Simulation summary

compound & case & method & remark & mean ICOHP of the intact back bonds to F, O before the modification (lifted surface Al bonded to 2 F of the added atoms) [eV] & mean ICOHP of the intact back bonds to F, O after the modification (lifted surface Al bonded to 2 F of the added atoms) [eV] \\
\hline
HF/fluorinated α-Al2O3(0001), θ(HF) = 5.8 nm⁻², bridging F before adsorption 15.3 nm⁻² & 1.37 nm² cell & r²SCAN+rVV10 & a rebuilt layer, which a real surface needn't reach; from a provisional projection & -5.36 & -5.22 \\